Simulation summary

a-O0.6Zn0.2Sn0.2, Cu_i center, mean across sites by r2SCAN (remark: the same calculation in HSE06 failed its lab check; a learned potential made the glass; only 1 of 6 sites gave a value) → transition level above valence band (+1/0) 2.07 eV, transition level above valence band (0/-1) 1.81 eV, transition level above valence band (+1/-1) 1.94 eV
a-O0.6667Si0.3333, Os_Si center, mean across sites by r2SCAN (remark: the same calculation in HSE06 failed its lab check; a learned potential made the glass) → transition level above valence band (+2/+1) -0.07 eV, transition level above valence band (+1/0) 1.98 eV, transition level above valence band (0/-1) 3.72 eV, transition level above valence band (-1/-2) 6.15 eV
a-O0.6667Zr0.3333, Pt_Zr center, mean across sites by HSE06 (remark: this method failed its lab check; a learned potential made the glass) → transition level above valence band (-2/-3) 4.44 eV, transition level below conduction band (-2/-3) 0.77 eV, transition level above valence band (-3/-4) 3.85 eV, transition level below conduction band (-3/-4) 1.36 eV, transition level above valence band (0/-2) 2.58 eV, transition level below conduction band (0/-2) 2.63 eV
a-O0.6667Ti0.3333, Ga_Ti center, mean across sites by HSE06 (remark: this method failed its lab check; a learned potential made the glass; the carrier often lies away from the defect) → transition level above valence band (-1/-3) 3.67 eV, transition level below conduction band (-1/-3) 0.57 eV
amorphous Al2O3, O vacancy, mean over sites by r2SCAN (remark: the same calculation in HSE06 failed its lab check; a learned potential made the glass) → transition level above valence band (+2/+1) 3.52 eV, transition level above valence band (+1/0) 2.60 eV, transition level above valence band (0/-1) 4.78 eV, transition level above valence band (-1/-2) 4.28 eV, transition level above valence band (+2/0) 3.06 eV, transition level above valence band (0/-2) 4.53 eV
a-O0.6667Zr0.1667Si0.1667, electrons trapped by the film itself, mean across sites by HSE06 (remark: this method failed its lab check; a learned potential made the glass) → transition level above valence band (0/-1) 5.01 eV, transition level below conduction band (0/-1) 0.56 eV, transition level above valence band (-1/-2) 5.19 eV, transition level below conduction band (-1/-2) 0.38 eV, transition level above valence band (0/-2) 5.10 eV, transition level below conduction band (0/-2) 0.47 eV
a-O0.4545Hf0.1818Si0.1818N0.1818, Pb_Hf center, mean across sites by HSE06 (remark: this method failed its lab check in oxides; a learned potential made the glass; the carrier often lies away from the defect) → transition level above valence band (+1/0) 0.78 eV, transition level below conduction band (+1/0) 3.61 eV, transition level above valence band (+1/-1) 1.25 eV, transition level below conduction band (+1/-1) 3.14 eV, transition level above valence band (+1/-2) 1.27 eV, transition level below conduction band (+1/-2) 3.11 eV
a-O0.6667Ge0.3333, B_Ge center, mean across sites by HSE06 (remark: this method failed its lab check; a learned potential made the glass) → transition level above valence band (0/-1) 2.08 eV, transition level below conduction band (0/-1) 3.15 eV
a-O0.6667Hf0.3333, V_Hf center, mean across sites by HSE06 (remark: this method failed its lab check; a learned potential made the glass) → transition level above valence band (-2/-3) 2.51 eV, transition level below conduction band (-2/-3) 3.10 eV, transition level above valence band (-3/-4) 1.75 eV, transition level below conduction band (-3/-4) 3.87 eV, transition level above valence band (-2/-4) 2.13 eV, transition level below conduction band (-2/-4) 3.49 eV
a-N-Si (42.9 at.% Si, balance N), Mg_i center, mean across sites by r2SCAN (remark: the same calculation in HSE06 failed its lab check in oxides; a learned potential made the glass) → transition level above valence band (+2/+1) 1.56 eV, transition level above valence band (+1/0) 1.86 eV, transition level above valence band (+2/0) 1.71 eV
a-O0.6In0.4, C_i center, mean across sites by r2SCAN (remark: the same calculation in HSE06 failed its lab check; a learned potential made the glass; only 2 of 5 sites gave a value) → transition level above valence band (+4/+2) 1.18 eV
amorphous Ta2O5, O vacancy, mean over sites by r2SCAN (remark: the same calculation in HSE06 failed its lab check; a learned potential made the glass) → transition level above valence band (0/-2) 3.82 eV
amorphous La2Si2O7, Sr on La's site, mean over sites by HSE06 (remark: this method failed its lab check; a learned potential made the glass) → transition level above valence band (0/-1) 1.11 eV, transition level below conduction band (0/-1) 4.72 eV
amorphous La2O3, interstitial F, mean over sites by r2SCAN (remark: the same calculation in HSE06 failed its lab check; a learned potential made the glass) → transition level above valence band (0/-1) 0.15 eV
a-Al0.5N0.5, N_i center, mean across sites by HSE06 (remark: this method failed its lab check in oxides; a learned potential made the glass) → transition level above valence band (-2/-3) 2.11 eV, transition level below conduction band (-2/-3) 1.41 eV, transition level above valence band (+1/-1) 1.09 eV, transition level below conduction band (+1/-1) 2.43 eV, transition level above valence band (-1/-3) 2.51 eV, transition level below conduction band (-1/-3) 1.00 eV
a-Al0.4286O0.4286N0.1429, La_Al center, mean across sites by HSE06 (remark: this method failed its lab check in oxides; a learned potential made the glass; often metastable; the carrier often lies away from the defect) → transition level above valence band (0/-1) 4.60 eV, transition level below conduction band (0/-1) -0.03 eV
a-O0.5714In0.1429Ga0.1429Zn0.1429, Ba_In center, mean across sites by HSE06 (remark: this method failed its lab check; a learned potential made the glass) → transition level above valence band (0/-1) 1.06 eV, transition level below conduction band (0/-1) 1.63 eV
amorphous Ga2O3, interstitial Ti, mean over sites by HSE06 (remark: this method failed its lab check; a learned potential made the glass; only 3 of 6 sites gave a value) → transition level above valence band (+1/0) 4.07 eV, transition level below conduction band (+1/0) -0.35 eV, transition level above valence band (+2/0) 3.77 eV, transition level below conduction band (+2/0) -0.05 eV
a-Si0.4N0.4O0.2, Ir_Si center, mean across sites by HSE06 (remark: this method failed its lab check in oxides; a learned potential made the glass) → transition level above valence band (+1/0) 0.91 eV, transition level below conduction band (+1/0) 3.78 eV, transition level above valence band (0/-1) 2.10 eV, transition level below conduction band (0/-1) 2.58 eV, transition level above valence band (-1/-2) 3.28 eV, transition level below conduction band (-1/-2) 1.41 eV
a-O0.6667Hf0.1667Si0.1667, Cl_i center, mean across sites by r2SCAN (remark: the same calculation in HSE06 failed its lab check; a learned potential made the glass) → transition level above valence band (+1/0) 0.86 eV, transition level above valence band (0/-1) 0.51 eV, transition level above valence band (+1/-1) 0.69 eV
a-O0.7143Nb0.2857, Na_i center, mean across sites by HSE06 (remark: this method failed its lab check; a learned potential made the glass; the carrier often lies away from the defect) → transition level above valence band (+1/0) 3.91 eV, transition level below conduction band (+1/0) 0.40 eV
a-O0.625Al0.25Si0.125, electrons trapped by the film itself, mean across sites by HSE06 (remark: this method failed its lab check; a learned potential made the glass; HSE06 spreads holes too much in silica; often metastable) → transition level above valence band (0/-1) 5.71 eV, transition level below conduction band (0/-1) 0.03 eV
a-O0.4545Si0.3636N0.1818, Hf_Si center, mean across sites by HSE06 (remark: this method failed its lab check in oxides; a learned potential made the glass; HSE06 spreads holes too much in silica; the carrier often lies away from the defect) → transition level above valence band (+1/0) 0.19 eV, transition level below conduction band (+1/0) 5.26 eV
a-O0.6364Zr0.1818Al0.1818, Br_i center, mean across sites by HSE06 (remark: this method failed its lab check; a learned potential made the glass) → transition level above valence band (+1/0) 2.24 eV, transition level below conduction band (+1/0) 3.04 eV, transition level above valence band (0/-1) 1.60 eV, transition level below conduction band (0/-1) 3.67 eV, transition level above valence band (+1/-1) 1.92 eV, transition level below conduction band (+1/-1) 3.35 eV
a-O0.6La0.2Al0.2, Ga_La center, mean across sites by r2SCAN (remark: the same calculation in HSE06 failed its lab check; a learned potential made the glass) → transition level above valence band (+1/0) 0.19 eV, transition level above valence band (0/-1) 3.42 eV, transition level above valence band (-1/-2) 2.78 eV, transition level above valence band (0/-2) 3.10 eV
a-Se0.6As0.4, electrons trapped by the film itself, mean across sites by HSE06 (remark: this method missed its lab check; a learned potential made the glass) → transition level above valence band (0/-1) 1.41 eV, transition level below conduction band (0/-1) 0.50 eV, transition level above valence band (-1/-2) 0.98 eV, transition level below conduction band (-1/-2) 0.92 eV, transition level above valence band (0/-2) 1.19 eV, transition level below conduction band (0/-2) 0.71 eV
amorphous Sc2O3, interstitial H, mean over sites by HSE06 (remark: this method failed its lab check; a learned potential made the glass) → transition level above valence band (+1/0) 5.01 eV, transition level below conduction band (+1/0) 0.48 eV, transition level above valence band (0/-1) 2.50 eV, transition level below conduction band (0/-1) 2.98 eV, transition level above valence band (+1/-1) 3.76 eV, transition level below conduction band (+1/-1) 1.73 eV
amorphous TeO2, interstitial K, mean over sites by HSE06 (remark: this method failed its lab check; a learned potential made the glass; the carrier often lies away from the defect) → transition level above valence band (+1/0) 2.96 eV, transition level below conduction band (+1/0) 0.96 eV
a-O0.625Al0.25Hf0.125, As_Hf center, mean across sites by r2SCAN (remark: the same calculation in HSE06 failed its lab check; a learned potential made the glass) → transition level above valence band (+1/0) 2.05 eV, transition level above valence band (0/-1) 1.37 eV, transition level above valence band (+1/-1) 1.71 eV
a-O0.6364La0.1818Hf0.1818, H_i center, mean across sites by r2SCAN (remark: the same calculation in HSE06 failed its lab check; a learned potential made the glass) → transition level above valence band (+1/0) 3.79 eV, transition level above valence band (0/-1) 1.83 eV, transition level above valence band (+1/-1) 2.81 eV